DFT results

crystal; system; functional; remark; result
bare NiAl(110); "surface Ni atom (bonded to 6 Al and 4 Ni, and to W of the adsorbate; 0.2 Å below the adsorbate-free surface's top heavy atom) beside reacted WF6 (split into F5W (on Al and Ni) and F (on Al)), coverage 1.08 per nm²"; PBEsol ΔSCF on r2SCAN+rVV10 geometries; "its lab check passed, but had no case like this; other products may be lower"; "Ni 2p3/2 binding energy (referenced to the Fermi level, calibrated to one measured line) 853.41 eV; Ni 2p3/2 binding energy shift relative to the substrate peak 0.54 eV"
pristine (010) facet of Pnma NiSi (smallest lattice constant b); "surface Ni atom (bonded to H and 4 Si, and to Si of the adsorbate; 0.1 Å below the adsorbate-free surface's top heavy atom) beside reacted SiH2 (split into SiH (on Ni and Si) and H (on Ni)), adsorbed at an areal density of 0.89/nm²"; RPBE ΔSCF on r2SCAN+rVV10 geometries; "its lab check passed, but had no case like this; the thin slab distorts; the surface is metastable, as it has a lower form; its calibration, in a metal, may not carry over; other products may be lower"; Ni 2p3/2 binding energy (referenced to the Fermi level, calibrated to one measured line) 853.00 eV